intermediate on the aqueous pathway for Sc–N bond cleavage by HF plus H3O⁺ in the Sc(OH)F(H2O)–NHSc(OH)2(H2O) cluster representing ScN, 3 further explicit waters, etchant at 1 mol/L, its parts already together, a path on which the metal first binds the new group; at this point: with the bond whole and a new group other than water on the metal / ωB97M-V/SMD//B3LYP-D4 / Sc-N Wiberg bond order (bond to the leaving group) 0.48 / net atomic charge of the scandium centre from intrinsic atomic orbitals 1.43 e / IAO-derived partial atomic charge on the N being displaced -0.99 e